First-principles data

vdW-DF-cx gives SnGeI4 in P2/m an E$_{form}$ of -0.4 eV/atom.
r2SCAN meta-GGA gives CdInGaSe4 in I-4 an E$_{form}$ of -0.7 eV/atom.
Experiment gives Ag2Br6Pt (phase not stated) a formation enthalpy of -398 kJ/mol (single crystal, 298 K). r2SCAN+rVV10 predicts that Ag$_2$Br$_6$Pt in P$\bar{3}$ has an E$_{form}$ of -0.4 eV/atom.
r2SCAN meta-GGA gives AsCo$_2$Sb in P$\bar{6}$m2 an E$_{form}$ of 0.0 eV/atom.
r2SCAN meta-GGA gives Ge$_2$MgO$_8$Sr$_3$ in P2$_1$/c an E$_{form}$ of -2.7 eV/atom.
r2SCAN meta-GGA gives CuNa$_2$NbS$_4$ in P$\bar{4}$2m an E$_{form}$ of -1.1 eV/atom.
r2SCAN meta-GGA predicts that ThMgAs2 in R-3m has an E$_{form}$ of -1.2 eV/atom.
r2SCAN meta-GGA predicts that Au$_3$BaCa$_2$Pt in Imm2 has an E$_{form}$ of -0.8 eV/atom.